DFT results

According to r2SCAN, tetragonal Rb2CaH4 [I4/mmm] has a 4p orbital population per Rb atom (occupied states) of 6.0, a rubidium 4p band centre (filled states only, valence band top at zero) of -10.10 eV, a 1s orbital population per H atom (occupied states) of 1.6 and a hydrogen 1s band centre (filled states only, valence band top at zero) of -0.58 eV.